Computed values

r2SCAN run on HfN in P63/mmc, (10-10) surface finished: work function = 3.28 eV; vs experimental value: HfN (Fm-3m): work function 3.7 eV
HSE06 run on In₁₀Cs₃Sb₇ in Cc finished: calculated band gap = 0.46 eV
r2SCAN run on Cs₈Te in I4/m finished: density = 2.16 g/cm³, energy above competing phases = 49 meV/atom, cohesive energy = 1.22 eV/atom, states at Fermi level = 0.82 per eV per atom
PBEsol run on Nb₅ScC₆ in C2/m finished: formation energy = -0.68 eV per atom
r2SCAN run on B5CN4 in I-4m2 finished: formation energy = -0.95 eV per atom
HSE06 run on MgSrPF in P4/nmm finished: calculated least direct gap = 2.47 eV, density = 3.38 g/cm³, energy above competing phases = 30 meV/atom
optB86b-vdW run on Rb₅O in P4/mbm finished: calculated band gap = 0.00 eV
r2SCAN run on MgVO3 in R3c finished: density = 4.16 g/cm³, energy above competing phases = 52 meV/atom, cohesive energy = 5.74 eV/atom
HSE06 run on BeNa₂K₂P₂ in R3̄m finished: calculated band gap = 1.76 eV
HSE06 run on ScAgTe₂ in C2/m finished: calculated least direct gap = 1.33 eV, density = 5.77 g/cm³, energy above competing phases = -14 meV/atom
Boltzmann equation in the hybrid HSE06 run on Ga3Al3O8 in Cm finished: share of the lattice thermal conductivity that is tunnelling between modes at 300 K by the Boltzmann equation in HSE06 = 1.63 %, ratio of the best direction's lattice thermal conductivity to the worst's at 300 K by the Boltzmann equation in HSE06 = 3.54, lattice thermal conductivity in its worst direction at 300 K by the Boltzmann equation in HSE06 = 8.47 W/(m K), mean width of the phonons, as a share of their frequency, in HSE06 at 300 K = 1.1 %, mean lattice thermal conductivity in HSE06 at 300 K = 18.11 W/(m K)
r2SCAN run on ThZr2GeO8 in C2 finished: magnetic moment = 0.00 μB per atom